Simulation summary

Formula, Symmetry, Case, Theory, Remark, Result
tetragonal Ba2SrRuO6, I4/m, -0.5% (001) biaxial strain, PET-OMat-S (machine-learned potential), not the ground state, energy relative to the unstrained structure 0.441 meV per atom; direction-averaged in-plane stress σip (positive for tension) -0.890 GPa
monoclinic Cd2SnO4, C2/m, -, HSE06 hybrid DFT, -, computed minimum direct band gap 1.984 eV
BaAl2H2, P-3m1, on the lattice of BaGa2H2, HSE06 hybrid DFT, -, computed E_gap 0.0 eV
cubic ScZrRuFe, F-43m, -, DFT (PBEsol), -, volume per atom 16 Å³ per atom
orthorhombic ZrV5Ga2N2, Amm2, -, DFT (PBEsol), -, volume per atom 12 Å³ per atom
V2Al, Cmcm, -, BLYP, -, DOS within ~0.2 eV of EF 0.935 states/eV per atom
trigonal Ca2In2S5, P-3m1, -, HSE06+D3, -, computed minimum direct band gap 1.713 eV
trigonal ordered CdSe0.5S0.5, P3m1, -, SG4, -, highest zone-center phonon frequency of the computed cell 274.1 1/cm